Relaxed structures from a DFT study of a recoiling C atom in SiC (P63mc); 4H polytype, on one of the polytype's inequivalent sites, bonded to 4 Si, 192-atom cell at 0 K, away from that neighbour, 68° from pointing at a bonded neighbour, 112° from the c axis, on a line that passes 1.6 Å from the Si atom 3.2 Å ahead

They can include metastable forms, forms that only their symmetry keeps from distorting, and reference structures, such as a clean host or a free molecule. Many lattices were held, and may come from another functional. Learned potentials proposed many of the starting structures, and made any amorphous part.

A supercell after a recoil (96 C and 96 Si atoms), relaxed in r2SCAN:
192
Lattice="-9.2314 0 10.075 9.2314 0 10.075 9.2314 10.6595 0" pbc="T T T"
C 0.007 0.049 1.861
C 1.521 2.719 1.869
C 3.118 5.353 1.867
C 7.746 8.037 1.879
C 6.186 5.409 2.003
Si 0.007 1.821 2.481
Si 4.622 4.439 2.529
Si 7.73 9.81 2.506
Si 2.922 1.705 2.6
Si 6.206 7.177 2.568
Si 10.822 9.999 2.57
C 0.069 1.796 4.357
C 1.582 4.48 4.397
C 4.656 4.471 4.41
C 7.751 4.476 4.396
C 3.133 7.139 4.397
C 9.289 7.149 4.396
C 6.211 7.165 4.438
C 4.665 9.81 4.396
C 7.745 9.812 4.398
C 10.808 9.807 4.434
C 3.107 1.819 4.453
Si -1.453 2.687 4.946
Si -3.026 0.04 5.014
Si 0.05 0.037 5.026
Si 3.124 0.032 5.021
Si 1.58 2.705 5.031
Si 4.664 2.695 5.017
Si 3.122 5.363 5.025
Si 6.207 5.365 5.016
Si 4.668 8.037 5.03
Si 7.754 8.041 5.034
Si 10.827 8.027 5.019
C -1.388 2.663 6.783
C -6.09 0.024 6.905
C -3.01 0.041 6.902
C 0.078 0.025 6.903
C 3.152 0.015 6.905
C 6.204 0.018 6.868
C 1.615 2.693 6.907
C 4.682 2.687 6.901
C 7.739 2.685 6.891
C 0.055 5.364 6.912
C 3.132 5.362 6.909
C 6.212 5.356 6.9
C 9.285 5.356 6.904
C 1.593 8.024 6.898
C 4.677 8.025 6.906
C 7.76 8.031 6.914
C 10.836 8.017 6.905
Si -2.977 3.444 7.332
Si -4.553 0.931 7.522
Si -1.452 0.925 7.508
Si 1.616 0.914 7.53
Si 4.682 0.91 7.528
Si 0.087 3.584 7.516
Si 3.151 3.581 7.531
Si 6.211 3.577 7.529
Si 9.27 3.572 7.53
Si 4.677 6.244 7.526
Si 7.748 6.248 7.532
Si 10.824 6.244 7.535
Si 1.595 6.254 7.54
Si 3.137 8.906 7.52
Si 6.218 8.922 7.53
Si 9.305 8.911 7.535
Si 12.377 8.901 7.531
Si -1.506 6.208 7.551
C -2.627 3.21 9.056
C -1.39 0.892 9.406
C 1.634 0.92 9.426
C 4.689 0.914 9.425
C 7.753 0.906 9.418
C -4.538 0.954 9.406
C 0.212 3.606 9.413
C 3.184 3.591 9.423
C 6.209 3.58 9.42
C 9.228 3.572 9.423
C 4.685 6.237 9.413
C 10.807 6.25 9.428
C 1.601 6.269 9.438
C 7.742 6.254 9.424
C 13.864 6.279 9.437
C 0.054 8.896 9.431
C 3.156 8.87 9.396
C 6.221 8.938 9.421
C 9.308 8.902 9.427
C 12.366 8.916 9.428
C 15.441 8.905 9.424
C -7.587 0.863 9.514
C -1.51 6.212 9.464
C -3.544 3.832 9.823
Si 0.112 0.008 10.05
Si 3.153 0.03 10.049
Si -2.971 0.082 10.019
Si -1.228 2.656 10.02
Si 4.69 2.695 10.047
Si 7.719 2.686 10.045
Si 3.143 5.368 10.046
Si 6.213 5.355 10.043
Si 9.271 5.357 10.047
Si 4.696 8.002 10.024
Si 7.755 8.035 10.044
Si -9.173 0.01 10.06
Si 6.217 0.023 10.05
Si -4.865 2.659 10.115
Si 1.681 2.699 10.051
Si 10.731 2.672 10.065
Si 0.077 5.366 10.061
Si 12.323 5.355 10.05
Si -1.484 8.019 10.062
Si 1.611 8.047 10.059
Si 10.832 8.019 10.054
Si 13.892 8.048 10.06
Si 3.293 10.582 10.109
Si -3.081 5.514 10.241
C 0.074 0.038 11.937
C 3.134 0.035 11.937
C 6.197 0.032 11.939
C -2.971 0.052 11.9
C -1.486 2.732 11.899
C 1.598 2.708 11.938
C 4.658 2.703 11.934
C 7.712 2.704 11.933
C 0.072 5.402 11.947
C 3.126 5.383 11.933
C 6.208 5.362 11.928
C 9.274 5.372 11.933
C 4.697 7.993 11.905
C 7.756 8.033 11.931
C 10.831 8.027 11.942
C 1.645 8.148 11.948
C -4.697 2.587 11.987
C 13.902 8.033 11.954
Si 4.677 9.808 12.351
Si -3.049 1.813 12.529
Si 0.055 1.819 12.566
Si 3.124 1.811 12.566
Si 6.187 1.812 12.563
Si -1.476 4.505 12.582
Si 1.599 4.487 12.572
Si 4.665 4.486 12.559
Si 7.737 4.481 12.557
Si 10.8 4.482 12.576
Si 6.225 7.136 12.558
Si 9.287 7.143 12.567
Si 12.365 7.137 12.578
Si 0.081 7.198 12.58
Si 3.14 7.169 12.561
Si 7.766 9.806 12.562
Si 10.833 9.806 12.575
Si 13.894 9.81 12.577
C 4.627 9.831 14.349
C -3.03 1.822 14.431
C 4.663 4.477 14.45
C 7.747 4.479 14.445
C 0.046 1.809 14.458
C 3.115 1.803 14.452
C 6.202 1.813 14.453
C 1.592 4.473 14.47
C 3.127 7.141 14.454
C 6.208 7.141 14.451
C 9.284 7.143 14.463
C 7.744 9.804 14.46
C 10.822 9.804 14.468
Si -3.044 0.038 15.034
Si 4.662 8.042 15.044
Si 0.053 0.031 15.093
Si 3.126 0.034 15.092
Si -1.492 2.696 15.079
Si 1.582 2.689 15.091
Si 4.645 2.696 15.055
Si 0.056 5.365 15.091
Si 3.131 5.364 15.086
Si 6.204 5.36 15.074
Si 9.277 5.367 15.092
Si 7.743 8.023 15.09
Si 10.821 8.026 15.088
C 4.624 2.686 16.931
C 0.061 0.021 16.991
C 1.576 2.673 16.983
C 6.208 5.306 16.967
C 3.129 5.356 16.98
C 4.678 8.015 16.952
C 7.741 8 16.984
Si -1.488 0.907 17.595
Si 1.614 0.893 17.643
Si 3.101 3.578 17.6
Si 4.68 6.224 17.604
Si 6.209 8.903 17.594
Si 9.281 8.897 17.61
C 2.95 3.586 19.485

A supercell after a recoil (96 C and 96 Si atoms), relaxed in r2SCAN:
192
Lattice="-9.2314 0 10.075 9.2314 0 10.075 9.2314 10.6595 0" pbc="T T T"
C 0.014 0.059 1.87
C 1.547 2.718 1.876
C 3.125 5.348 1.866
C 6.188 5.345 1.869
C 7.739 8.037 1.864
Si 0.011 1.833 2.498
Si 4.638 4.431 2.501
Si 6.198 7.135 2.499
Si 7.724 9.809 2.5
Si 2.968 1.732 2.584
Si 10.823 9.987 2.568
C 0.034 1.819 4.39
C 1.575 4.482 4.396
C 4.658 4.469 4.392
C 7.744 4.488 4.408
C 3.123 7.135 4.388
C 6.203 7.137 4.389
C 9.282 7.157 4.401
C 4.655 9.796 4.377
C 7.734 9.808 4.387
C 10.807 9.813 4.425
C 3.101 1.832 4.45
Si -3.043 0.034 4.996
Si 0.044 0.036 5.007
Si 3.113 0.042 5.027
Si -1.51 2.716 4.998
Si 1.559 2.713 5.042
Si 4.658 2.701 5.023
Si 3.116 5.359 5.015
Si 6.198 5.363 5.017
Si 4.662 8.022 5.009
Si 7.737 8.034 5.021
Si 10.817 8.033 5.026
C -6.09 0.022 6.899
C -3.03 0.032 6.862
C 0.097 0.004 6.865
C 3.137 0.032 6.912
C 6.198 0.029 6.875
C -1.51 2.715 6.865
C 1.567 2.704 6.926
C 4.664 2.696 6.908
C 7.743 2.692 6.899
C 0.045 5.372 6.903
C 3.117 5.358 6.901
C 6.203 5.352 6.901
C 9.285 5.356 6.909
C 1.585 8.03 6.89
C 4.669 8.011 6.889
C 7.739 8.022 6.911
C 10.826 8.017 6.911
Si -4.54 0.912 7.503
Si -1.411 0.882 7.459
Si 1.587 0.922 7.529
Si 4.67 0.917 7.53
Si -3.026 3.583 7.525
Si 3.118 3.583 7.536
Si 6.205 3.577 7.533
Si 9.287 3.572 7.538
Si 4.661 6.233 7.524
Si 7.741 6.24 7.533
Si 10.827 6.24 7.535
Si 1.585 6.26 7.534
Si 3.136 8.898 7.51
Si 6.201 8.913 7.538
Si 9.28 8.907 7.529
Si 12.36 8.914 7.532
Si 0.028 3.595 7.555
C -1.644 0.235 9.227
C -1.05 1.456 9.217
C -4.505 0.9 9.39
C 1.619 0.917 9.427
C 4.68 0.918 9.426
C 7.759 0.911 9.421
C -3.028 3.607 9.435
C 3.126 3.572 9.429
C 6.211 3.563 9.424
C 9.3 3.552 9.432
C 4.651 6.168 9.412
C 7.748 6.211 9.426
C 10.835 6.215 9.429
C -1.491 6.273 9.433
C 1.613 6.304 9.435
C 13.894 6.256 9.422
C 6.129 8.757 9.434
C 9.309 8.838 9.429
C 0.053 8.921 9.43
C 3.15 8.862 9.387
C 12.364 8.908 9.429
C 15.434 8.92 9.42
C -7.56 0.866 9.518
C 0.118 3.74 9.453
Si 6.214 0.032 10.048
Si 4.666 2.693 10.049
Si 7.748 2.684 10.048
Si 6.203 5.332 10.046
Si 4.629 7.906 10.034
Si -1.49 8.044 10.05
Si 7.73 7.979 10.049
Si 13.902 8.028 10.049
Si -9.161 0.028 10.065
Si 3.155 0.027 10.055
Si -4.549 2.658 10.059
Si 1.585 2.72 10.054
Si 10.846 2.671 10.072
Si -1.415 2.952 10.13
Si 3.112 5.344 10.05
Si 9.291 5.335 10.05
Si 12.372 5.338 10.052
Si -3.034 5.386 10.052
Si 0.086 5.461 10.068
Si 10.85 7.981 10.059
Si 1.606 8.068 10.054
Si 6.081 10.484 10.11
Si 3.301 10.574 10.097
Si 9.396 10.59 10.056
C 0.045 0.035 11.921
C 3.125 0.036 11.939
C 6.192 0.036 11.934
C -4.632 2.6 11.948
C 1.578 2.708 11.942
C 4.649 2.704 11.935
C 7.718 2.707 11.934
C 3.111 5.373 11.941
C 6.199 5.354 11.933
C 9.276 5.364 11.935
C 4.668 7.969 11.919
C 7.743 8.016 11.936
C 10.827 8.019 11.943
C 13.897 8.023 11.936
C 1.636 8.148 11.948
C -3.001 0.021 11.953
C -1.493 2.738 11.979
C 0.063 5.422 11.959
Si 4.637 9.784 12.38
Si -3.046 1.801 12.563
Si 0.047 1.819 12.571
Si 3.118 1.816 12.571
Si 6.185 1.816 12.563
Si -1.485 4.518 12.602
Si 1.582 4.489 12.58
Si 4.655 4.482 12.569
Si 7.734 4.481 12.563
Si 10.807 4.481 12.579
Si 6.206 7.125 12.567
Si 9.281 7.134 12.568
Si 12.364 7.128 12.574
Si 0.071 7.208 12.586
Si 3.118 7.155 12.574
Si 7.752 9.787 12.572
Si 10.826 9.8 12.571
Si 13.891 9.801 12.567
C 6.191 1.814 14.45
C 4.61 9.828 14.366
C -3.035 1.816 14.455
C 0.047 1.809 14.466
C 3.121 1.811 14.466
C 1.583 4.474 14.476
C 4.659 4.48 14.463
C 7.736 4.492 14.45
C 3.112 7.14 14.463
C 6.196 7.15 14.458
C 9.276 7.146 14.46
C 7.741 9.808 14.463
C 10.814 9.808 14.461
Si -3.052 0.034 15.045
Si 0.051 0.036 15.099
Si 3.126 0.031 15.086
Si -1.493 2.699 15.087
Si 1.587 2.692 15.101
Si 4.662 2.701 15.086
Si 0.051 5.372 15.098
Si 3.123 5.363 15.092
Si 6.198 5.371 15.087
Si 9.271 5.372 15.092
Si 4.647 8.044 15.051
Si 7.738 8.03 15.087
Si 10.814 8.027 15.082
C 0.065 0.036 16.994
C 1.596 2.68 16.999
C 4.665 2.698 16.976
C 3.131 5.355 16.979
C 6.203 5.367 16.977
C 4.663 8.037 16.953
C 7.742 8.032 16.974
Si -1.486 0.914 17.599
Si 1.626 0.898 17.647
Si 3.134 3.577 17.614
Si 4.667 6.256 17.596
Si 7.741 6.257 17.608
Si 6.201 8.918 17.595
Si 9.283 8.916 17.609
C 3.15 3.558 19.51
